Simulation summary

crystal, space group, system, theory, remark, result
"amorphous lanthanum-silicon-oxygen (18.2 at.% La, 18.2 at.% Si and 63.6 at.% O)", -, Ptᵢ, HSE06, this method missed its lab check; a learned potential made the glass; only 2 of 6 sites gave a value, "1σ site-to-site variation in the vertical trap level above E_V, charge state change +4 to +3 0.14 eV"
monoclinic P₂Sr, P2₁/c, -, r²SCAN, -, h⁺ polaron eff. mass 0.98 m0
tetragonal Pt₇Si₂Zr, I4/mmm, -, r²SCAN, -, principal component of the electric field gradient at the silicon site 0.38 ×10²¹ V/m²
orthorhombic PdPtV, Imm2, -, r²SCAN + SOC, -, MAE/V 2.12 MJ/m³; MCA energy 0.57 meV per magnetic atom
trigonal H₂NpO₆P₂, P3̄m1, -, r²SCAN+rVV10, -, principal component of the electric field gradient at the hydrogen site 1.73 ×10²¹ V/m²; (V_xx − V_yy)/V_zz at the H site 0.00; size of the H NMR quadrupolar coupling C_Q 0.119 MHz; highest H NQR frequency 0.090 MHz; principal component of the electric field gradient at the phosphorus site -2.70 ×10²¹ V/m²; (V_xx − V_yy)/V_zz at the P site 0.00
monoclinic Mg₂N₃Ta, C2/m, "O_N, Wyckoff 8j, (x, y, z) = (0.25, 0.17, 0.27), defect E_f minimized over growth conditions", r²SCAN with HSE06 band edges, further charges may be stable, formation energy in the 0 charge state with the Fermi level at the valence band maximum 0.69 eV
Ba3YIrO6, R-3c, 193Ir Mössbauer spectrum, r²SCAN, -, Ir quadrupole splitting 0.61 mm/s; principal component of the electric field gradient at the iridium site 3.94 ×10²¹ V/m²; (V_xx − V_yy)/V_zz at the Ir site 0.00
tetragonal CaMg₄Y₅, P4/mmm, -, r²SCAN, -, principal component of the electric field gradient at the calcium site -0.83 ×10²¹ V/m²; (V_xx − V_yy)/V_zz at the Ca site 0.32; size of the Ca NMR quadrupolar coupling C_Q 0.816 MHz; highest Ca NQR frequency 0.173 MHz
NbRhAuZn, P4mm, 197Au Mössbauer spectrum, r²SCAN, -, Au quadrupole splitting -0.98 mm/s; principal component of the electric field gradient at the gold site -9.26 ×10²¹ V/m²; (V_xx − V_yy)/V_zz at the Au site 0.00
tetragonal AuGe₃Pd₄Sr₂, P4̄m2, 197Au Mössbauer spectrum, r²SCAN, -, Au quadrupole splitting 0.80 mm/s; principal component of the electric field gradient at the gold site 7.55 ×10²¹ V/m²; (V_xx − V_yy)/V_zz at the Au site 0.00
monoclinic La₂Pt₄Y₃, P2₁/c, -, r²SCAN, -, (V_xx − V_yy)/V_zz at the La site 0.15
CaCl2-type calcium bromide, -, electrons, HSE06 + SOC, -, peak relaxation-time-normalized power factor at 300 K 9.4 ×10¹⁰ W/(m K² s); peak relaxation-time-normalized power factor at 600 K 31 ×10¹⁰ W/(m K² s); peak relaxation-time-normalized power factor at 900 K 56 ×10¹⁰ W/(m K² s)
tetragonal AuMg₂Pt, P4/mmm, 197Au Mössbauer spectrum, r²SCAN, -, Au quadrupole splitting 0.19 mm/s; principal component of the electric field gradient at the gold site 1.76 ×10²¹ V/m²; (V_xx − V_yy)/V_zz at the Au site 0.00
"GaP(100)/AlP(100) junction, lattice match 2", -, -, r²SCAN+rVV10, -, ideal work of separation 3.07 J/m2
tetragonal AuLaMg₂Pt, I4mm, 197Au Mössbauer spectrum, r²SCAN, -, Au quadrupole splitting -2.57 mm/s; principal component of the electric field gradient at the gold site -24.2 ×10²¹ V/m²; (V_xx − V_yy)/V_zz at the Au site 0.00
monoclinic Hf₃N₂O₃, Cm, "S_N, on the 2a site, fractional coordinates 0.82, 0, 0.06", r²SCAN with HSE06 band edges, -, (-1/0) level's depth below the conduction band minimum 0.73 eV; (-2/-1) level's depth below the conduction band minimum 0.42 eV
"CuInTe₂(001)/GaSb(100) junction, lattice match 2", -, -, r²SCAN+rVV10, -, ideal work of separation 1.40 J/m2; dipole-induced energy shift at the interface -0.16 eV
monoclinic silver permanganate, P2₁/c, -, r²SCAN + SOC, "The undoped crystal's own electrons and holes change the coefficient by 10 μV/K or more up to 10¹⁸ per cm³ at 600 K and up to 10²⁰ at 900 K, and the second set's often at heavier doping and lower temperature too. Those values hang on the gap, and on giving electrons and holes the same relaxation time. r2SCAN usually makes a gap too narrow. HSE06 gives these bands a gap of 1.41 eV", thermopower of the undoped material at 300 K assuming DOS-proportional scattering 322 μV/K
tetragonal CoFeO₆Sr₂, I4/mmm, -, r²SCAN, -, T_C 436 K
monoclinic As₄Au₂La₃, C2/m, -, r²SCAN+rVV10, -, single-crystal elastic constant C44 34.6 GPa
trigonal BaMgO₈Si₂Sr₂, P3̄m1, v_Ba, HSE06, further charges may be stable, (-1/0) level relative to the valence band maximum 0.89 eV; (-1/0) level's depth below the conduction band minimum 5.77 eV
cubic AuPt₄Pu, F4̄3m, -, r²SCAN, -, principal component of the electric field gradient at the platinum site -22.5 ×10²¹ V/m²; (V_xx − V_yy)/V_zz at the Pt site 0.00; principal component of the electric field gradient at the gold site -1.38 ×10²¹ V/m²; (V_xx − V_yy)/V_zz at the Au site 0.00; size of the Au NMR quadrupolar coupling C_Q 18.2 MHz; highest Au NQR frequency 9.10 MHz
tetragonal Co₂KSe₂, I4/mmm, -, HSE06, -, theoretical bandgap 1.4 eV
monoclinic F₈NaNp₂, C2/m, -, HSE06, -, theoretical bandgap 0.1 eV